compound & symmetry & case & method & result \\
\hline
C10H2CuF12O4 & P-1 & at 3 GPa & r2SCAN+D3(BJ) & net moment 0.03 μB per atom \\
GeTe2 & P41212 & - & r²SCAN & calculated smallest direct gap 1.183 eV \\